Simulation summary

crystal	space group	functional	result
SrBi2Te4	R-3m	r²SCAN+rVV10 shifted to the HSE06 gap	computed blueshift of the absorption onset from the bandgap 0.26 eV; direct absorption edge (α = 10 μm⁻¹) 1.82 eV; linear absorption coefficient (direct transitions, 589 nm) 26 per μm; theoretical maximum power conversion efficiency of a 0.5 μm thick solar cell from direct absorption 26.0 %
OsLiCl₆	C2/m, #12	r²SCAN+rVV10 shifted to the HSE06 gap	computed blueshift of the absorption onset from the bandgap 0.18 eV; direct absorption edge (α = 10 μm⁻¹) 2.24 eV; linear absorption coefficient (direct transitions, 589 nm) 2.6 per μm; theoretical maximum power conversion efficiency of a 0.5 μm thick solar cell from direct absorption 22.1 %
PbCa₃S₄	Pmmm, #47	r²SCAN shifted to the HSE06 gap with spin–orbit coupling	computed blueshift of the absorption onset from the bandgap 0.05 eV; direct absorption edge (α = 10 μm⁻¹) 2.38 eV; linear absorption coefficient (direct transitions, 589 nm) 0.82 per μm; theoretical maximum power conversion efficiency of a 0.5 μm thick solar cell from direct absorption 19.7 %
PdCsH	Cmcm, #63	r²SCAN+rVV10 shifted to the HSE06 gap	computed blueshift of the absorption onset from the bandgap 0.03 eV; direct absorption edge (α = 10 μm⁻¹) 2.55 eV; linear absorption coefficient (direct transitions, 589 nm) 0.00 per μm; theoretical maximum power conversion efficiency of a 0.5 μm thick solar cell from direct absorption 17.8 %
Sr3Fe3N5	P-1	r²SCAN shifted to the HSE06 gap	computed blueshift of the absorption onset from the bandgap 0.02 eV; direct absorption edge (α = 10 μm⁻¹) 2.40 eV; linear absorption coefficient (direct transitions, 589 nm) 0.00 per μm; theoretical maximum power conversion efficiency of a 0.5 μm thick solar cell from direct absorption 19.7 %
VCsS₂	C2/c, #15	r²SCAN+rVV10 shifted to the HSE06 gap	computed blueshift of the absorption onset from the bandgap 0.20 eV; direct absorption edge (α = 10 μm⁻¹) 3.46 eV; linear absorption coefficient (direct transitions, 589 nm) 0.83 per μm; theoretical maximum power conversion efficiency of a 0.5 μm thick solar cell from direct absorption 18.7 %
CdTeAt	C2/m, #12	r²SCAN shifted to the HSE06 gap with spin–orbit coupling	computed blueshift of the absorption onset from the bandgap 0.18 eV; direct absorption edge (α = 10 μm⁻¹) 2.08 eV; theoretical maximum power conversion efficiency of a 0.5 μm thick solar cell from direct absorption 26.3 %
GaYSr₂Te₅	Cmc2₁, #36	r²SCAN+rVV10 shifted to the HSE06 gap	computed blueshift of the absorption onset from the bandgap 0.09 eV; direct absorption edge (α = 10 μm⁻¹) 2.72 eV; linear absorption coefficient (direct transitions, 589 nm) 4.3 per μm; theoretical maximum power conversion efficiency of a 0.5 μm thick solar cell from direct absorption 29.2 %
VPaKO₄	Imma, #74	r²SCAN+U shifted to the HSE06 gap	computed blueshift of the absorption onset from the bandgap 0.06 eV; direct absorption edge (α = 10 μm⁻¹) 2.85 eV; linear absorption coefficient (direct transitions, 589 nm) 0.00 per μm; theoretical maximum power conversion efficiency of a 0.5 μm thick solar cell from direct absorption 8.3 %
GaAgOS	P2₁/c, #14	r²SCAN shifted to the HSE06 gap	computed blueshift of the absorption onset from the bandgap 0.44 eV; direct absorption edge (α = 10 μm⁻¹) 3.31 eV; linear absorption coefficient (direct transitions, 589 nm) 0.098 per μm; theoretical maximum power conversion efficiency of a 0.5 μm thick solar cell from direct absorption 13.2 %
Sr₃Ba₃As₄P₂	P6̄2m, #189	r²SCAN+rVV10 shifted to the HSE06 gap	computed blueshift of the absorption onset from the bandgap 0.75 eV; direct absorption edge (α = 10 μm⁻¹) 2.08 eV; linear absorption coefficient (direct transitions, 589 nm) 11 per μm; theoretical maximum power conversion efficiency of a 0.5 μm thick solar cell from direct absorption 15.0 %
Sn₂TiInCl₈	P1̄, #2	r²SCAN+U+rVV10 shifted to the HSE06 gap	computed blueshift of the absorption onset from the bandgap 0.22 eV; direct absorption edge (α = 10 μm⁻¹) 3.60 eV; linear absorption coefficient (direct transitions, 589 nm) 0.00 per μm; theoretical maximum power conversion efficiency of a 0.5 μm thick solar cell from direct absorption 6.6 %